First-principles data

r²SCAN predicts that δ′-NbN (P63/mmc) (+0.8% uniaxial strain along [1-100]) has a DOS near E_F (about ±0.2 eV) of 0.297 states/eV per atom, an average Fermi velocity of 4.222 10⁵ m/s, an elastic strain energy of 0.482 meV atom⁻¹ and a uniaxial normal stress (compression negative) of 2.219 GPa.
PET-OMAD-S (machine-learned potential) predicts that GaBAs2 (P3m1) has an enthalpy of formation of 0.0 eV per atom.
PET-OMAD-S (machine-learned potential) gives TaWMo2 (P2/m) (+1% biaxial strain in the (001) plane) an average volume per atom of 16 A^3/atom.
r2SCAN+rVV10 gives Co2PdPtNi2 (P3m1) (-0.8% uniaxial strain along [0001]) a net spin moment of 1.0 μ_B/atom.